First-principles data

## Mg$_3$In (P6$_3$/mmc)
r2SCAN results
spectral width of the hyperbolic regime: 0.00 eV
average interband contribution to Im(ε) in the 800–2500 nm range: 64

## Fe$_6$Ge$_2$C (P4/mmm)
r2SCAN results
spectral width of the hyperbolic regime: 0.00 eV
average interband contribution to Im(ε) in the 800–2500 nm range: 34

## Ta$_2$IrAu (P4/mmm)
r2SCAN results
spectral width of the hyperbolic regime: 0.00 eV
average interband contribution to Im(ε) in the 800–2500 nm range: 32

## Y$_5$P$_4$Se (C2/m)
r2SCAN results
spectral width of the hyperbolic regime: 0.00 eV
average interband contribution to Im(ε) in the 800–2500 nm range: 0.30

## AgGeTeSe (P4mm)
r2SCAN+rVV10 results
spectral width of the hyperbolic regime: 1.33 eV
average interband contribution to Im(ε) in the 800–2500 nm range: 14

## Sr$_2$Cu$_2$Sn (C2/c)
r2SCAN results
spectral width of the hyperbolic regime: 0.00 eV
average interband contribution to Im(ε) in the 800–2500 nm range: 37

## CaCu$_5$In$_7$ (Imm2)
r2SCAN results
spectral width of the hyperbolic regime: 0.00 eV
average interband contribution to Im(ε) in the 800–2500 nm range: 59

## Fr3Ag2Br7 (I4/mmm)
r2SCAN+rVV10 results
spectral width of the hyperbolic regime: 0.33 eV
average interband contribution to Im(ε) in the 800–2500 nm range: 5.9

## Ni$_3$Pd$_2$In$_8$ (Cmmm)
r2SCAN results
spectral width of the hyperbolic regime: 0.00 eV
average interband contribution to Im(ε) in the 800–2500 nm range: 27

## SnTa$_3$Se$_6$ (P6$_3$/mcm)
r2SCAN results
spectral width of the hyperbolic regime: 0.06 eV
average interband contribution to Im(ε) in the 800–2500 nm range: 2.4

## WMo$_2$PtN (P4/mmm)
r2SCAN results
spectral width of the hyperbolic regime: 0.00 eV
average interband contribution to Im(ε) in the 800–2500 nm range: 53

## Y$_2$AuGa (Amm2)
r2SCAN results
spectral width of the hyperbolic regime: 0.28 eV
average interband contribution to Im(ε) in the 800–2500 nm range: 32